Calculated properties

Compound & Space group & Functional & Result \\
\hline
Co(0001)/LaScO3(001) interface & - & r2SCAN+rVV10 with HSE06 band edges & φBn 2.40 eV \\
Mo3Ti(013) surface & Immm, No. 71 & DFT-r2SCAN & surface energy 3.10 J/m² \\